DFT results

## amorphous InGaZnO$_{4}$ with 6.9 OH groups/nm², N atom (bonded to 2 C and Hf, and to Ga of the surface) of intact adsorbed HfCp(NMe2)3, surface coverage 0.86 nm⁻²
HSE06 ΔSCF on r2SCAN+rVV10 geometries results
remark: not checked against measurements; one small patch, and a learned potential made the glass; the surface is metastable, as it has a lower form
ΔE$_{B}$(N 1s) relative to N bound to one Hf and 2 C in gaseous (C5H5)Hf[N(CH3)2]3: 0.39 eV

## interstitially incorporated H$_{2}$ molecule in amorphous gallium-zinc oxide (Ga:Zn molar ratio of 5:1), avg. of sites next to voids, E$_{C}$ − E$_{F}$ = 0, ref. H$_{2}$(g)
HSE06 (relaxed in HSE06) results
remark: a learned potential made the glass; not checked against measurements
formation energy of the 0 charge state without dissociation of H$_{2}$: 0.30 eV

## AlHMe2 adsorbed on bare cubic TaN(100), distorted, non-dissociative adsorption, θ = 0.65 nm⁻²
rev-vdW-DF2 results
remark: the thin slab distorts; the surface is metastable, as it has a lower form
d$_{min}$(H_ads-Ta_surf): 1.94 Å

## a free-standing (001) film of 8 cation layers cut from polar orthorhombic (Pca21) Hf0.5Zr0.5O2, polar axis c, Hf and Zr in alternate planes, with 2 H2O taken up on each face and 1 × (H⁺ taken off on the positive face and H⁺ added on the negative face) per 26 Å² cell
r2SCAN+rVV10 results
remark: not checked against measurements; sensitive to the arrangement of H; the k-mesh can miss a band edge
electron affinity from the bulk CBM at the positive polar surface: 1.52 eV
electron affinity (EA) based on the bulk conduction band edge, on the face with negative polarisation charge: 0.81 eV

## wurtzite GaN (P63mc), Ga on N's site, charge 0, spin 1, about C3v symmetry, nucleus: N with 4 Ga at 1.93 to 1.97 Å, 3.25 Å from the atom with the most spin, mean of 6 alike
r2SCAN on HSE06 geometries results
quadrupolar coupling constant C$_{Q}$ for nitrogen-14: 0.38 MHz
Voronoi spin population of the atom: 0.077 electrons

## copper (Cu) (Fm$\bar{3}$m), under (001)[100] shear, all other stress components relaxed
RPBE results
τ$_{true}$ at shear strain γ = 12.2%: 5.48 GPa
τ$_{true}$ at shear strain γ = 14%: 4.60 GPa

## dried amorphous SiO2, with strained, exposed Si and 1.4 free OH per nm², N atom (in C4H12NSi; bonded to 2 C and Si; accepting an H bond from O) of reacted SiH2(NEt2)2 (split into C4H12NSi (on O) and C4H10N (on Si)), coverage 0.69 per nm²
PBEsol ΔSCF on r2SCAN+rVV10 geometries results
remark: its lab check passed, but had no case like this; one small patch, and a learned potential made the glass; the surface is metastable, as it has a lower form; other products may be lower
N 1s core ionization energy (relative to the vacuum level of the surface with no adsorbate, calibrated using one experimental peak): 404.35 eV

## the reaction Mo(PhEt)2* → Mo(cyclo[C(CHCH3)CHCHCHCHCH])(PhEt)* + H* on Mo(110) precovered with 4.6 NH per nm², 1.75 nm² cell, PhEt: ethylbenzene
rev-vdW-DF2 results
remark: this method missed its lab check on clean surfaces' barriers; any barrier to entering the layer is left out
E$_{TS}$ relative to the gas-phase reactant: -0.99 eV

## aqueous Si(OSiH$_{3}$)(OH)$_{2}$–F + H2O reaction (Si–F cleavage assisted by HF, cluster model of fluorinated SiO$_{2}$), explicit solvation by 3 further H2O, 1 mol dm⁻³ etchant, by an associative mechanism
DLPNO-CCSD(T)/CBS//B3LYP-D4 plus ωB97M-V/SMD solvation results
remark: this method missed its lab check; the change with temperature is unreliable
log10 of the reaction rate per bond in 1/s from the Eyring equation at 80 °C with 1 M etchant: -2.1

## H/Si(001)-(2×1) (fully covered apart from the reacting sites), band of the Ge-Cl stretch of Cl bonded to Ge (one mode per cell) at the reacting site after the step SiH2Cl2(g) → SiH2Cl* + Cl* (at neighbouring atoms of two dimers in one row (bare Ge and bare Ge)), computational cell 2.4 nm² in area
r2SCAN+rVV10 results
remark: the product may have lower forms
harmonic frequency: 381 cm-1
harmonic wavenumber ν̃ of the deuterated analogue (D instead of H): 381 cm-1

## AlN(0001) fully covered by NH$_{2}$ and NH$_{3}$ in a 3:1 ratio, one per top Al site, bis(ethylcyclopentadienyl)ruthenium adsorbed, 1.00 nm² of surface per supercell
transition-state theory on r2SCAN+rVV10 results
remark: not checked against measurements; crowded by its periodic images; the polar slab has an unscreened field
Arrhenius activation energy of molecular desorption at 250 °C: 0.71 eV
log10 of the pre-exponential factor for molecular desorption in s⁻¹ at 250 °C: 17.3
common logarithm of k$_{des}$ in s⁻¹ for the molecularly adsorbed species leaving intact at 150 °C: 8.9
common logarithm of k$_{des}$ in s⁻¹ for the molecularly adsorbed species leaving intact at 250 °C: 10.5
common logarithm of k$_{des}$ in s⁻¹ for the molecularly adsorbed species leaving intact at 350 °C: 11.6
common logarithm of k$_{des}$ in s⁻¹ for the molecularly adsorbed species leaving intact at 450 °C: 12.3

## gaseous VO(OMe)2, name: dimethoxooxovanadium
CCSD(T)//ωB97X-D3(BJ) results
remark: not checked against measurements; a large triples correction
VIE: 8.11 eV
AIE: 7.87 eV
vertical detachment energy (VDE) of the anion: 1.53 eV

## rhodium aluminide (RhAl) (Pm$\bar{3}$m), freestanding (111) thin film (t = 0.77 nm), 9 atomic layers, Al-terminated on both sides, T = 300 K, transport along [1$\bar{2}$1]
PBEsol on rescaled r2SCAN geometries results
remark: not checked against measurements
ballistic conductance normalised to width: 5.71 G₀/nm
area-specific ballistic conductance G$_{bal}$/A: 0.573 ×10¹⁵ S/m²
conductance per unit cross section relative to bulk in the ballistic limit: 1.31
bulk-normalized conductivity (CRTA, same τ as bulk): 1.24

## amorphous Si3N4 with 4.3 F and 4.3 NH per nm², (dimethylamino)trimethylsilane adsorbed, 1.16 nm² cell
rev-vdW-DF2//r2SCAN+rVV10 results
remark: not checked against measurements; one patch of a glass that a learned potential made; the slab has a lower form
adsorption energy of the intact molecule, negative when bound: -0.70 eV

## Zn in hcp Ru at the symmetric tilt grain boundary with boundary plane (10$\bar{1}$3) and rotation axis [1$\bar{2}$10], segregation site: most compressed Ru, boundary area per solute atom = 0.67 nm²
r2SCAN meta-GGA results
remark: this method missed its lab check
energy of the segregated solute minus that of the solute on a substitutional site in bulk Ru: -0.51 eV

## Ge-doped t-ZrO$_{2}$ (P42/nmc, 6.25% Ge on cation sites), fully relaxed, single Zr$_{30}$Ge$_{2}$O$_{64}$ SQS
r2SCAN+rVV10 results
remark: not checked against measurements
K$_{VRH}$: 188 GPa
G$_{VRH}$: 59 GPa

## reaction MoO$_{2}$Br$_{2}$* + SiI$_{3}$* → MoO$_{2}$Br* + SiBrI$_{3}$* on the Si-terminated tetragonal MoSi$_{2}$(112) surface
harmonic transition-state theory on rev-vdW-DF2 results
remark: this method missed its lab check on barriers; further bonds break past the saddle
log10 k$_{fwd}$ (s⁻¹ per site, unit coverages) at 200 °C: 7.5
log10 k$_{fwd}$ (s⁻¹ per site, unit coverages) at 300 °C: 8.4
log10 k$_{fwd}$ (s⁻¹ per site, unit coverages) at 400 °C: 9.0

## rock-salt lanthanum monosulfide, r²SCAN geometry
LAK results
remark: without dispersion, so weakly bound layers or chains may lie too far apart
areal ballistic conductance for transport normal to the (001) plane: 0.642 ×10¹⁵ S/m²
areal ballistic conductance for transport normal to the (110) plane: 0.662 ×10¹⁵ S/m²
areal ballistic conductance for transport normal to the (111) plane: 0.671 ×10¹⁵ S/m²

## HfO$_{2}$ (amorphous), one N2 molecule, most favorable site in one cell, center to nearest glass atom 1.96 Å before insertion, shortest contact after insertion 2.23 Å for N–O
PBE0-D3(BJ) on r2SCAN+rVV10 geometries results
remark: not checked against measurements; a learned potential made the glass; for the intact gas, which may also react with the glass
insertion energy (from the gas phase, negative when bound): 1.81 eV

## single Cr atom on suspended single-layer 1T-SnS$_{2}$ with one V_S in the top face
r2SCAN+rVV10 results
remark: not checked against measurements; a lower state that displaces an atom of the sheet isn't counted
cross-layer diffusion barrier from the global-minimum site: 2.21 eV

## beta-gallium(III) oxide, point defect Va$_{\mathrm{Ga}}$, charge +2, spin 3/2, on the Ga site with 4 O at a mean 1.84 Å, about C1 symmetry, nucleus: Ga with 6 O at 1.85 to 2.22 Å, part of the defect, 3.5 Å from the atom with the most spin
r2SCAN on HSE06 geometries results
remark: a lower, rearranged state exists; the state is in doubt; the ground state is unsure
⁶⁹Ga quadrupole coupling constant: 32.0 MHz
Voronoi spin population of the atom: -0.011 electrons

## hafnium monosilicide (HfSi) (Pnma), point defect Va$_{\mathrm{Si}}$
RPBE + transition-state theory with r2SCAN vibrations results
remark: the same calculation in r2SCAN missed its lab check on diffusion in compounds
log10 of the defect diffusion coefficient along the a axis in cm²/s at 300 °C: -29.2

## gaseous LaEt2, name: diethyllanthanum
ωB97M-V//ωB97X-D3(BJ) results
remark: not checked against measurements
AEA with rearrangement upon electron attachment: 0.60 eV

## silicon carbide (SiC) (P6$_{3}$mc), C knock-on, 4H polytype, PKA on one of the inequivalent sites with 4 Si nearest neighbors, 192-atom supercell at 0 K, recoil toward a bonded neighbor about 3° off that bond axis, 3° from the closest bond direction, 68° from the c axis, impact parameter 0.1 Å with the Si atom 1.9 Å ahead, single trajectory at a PKA energy of 42.8 eV
r2SCAN meta-GGA results
remark: not checked against measurements
trajectory's peak potential energy above that of the defect-free crystal: 34.37 eV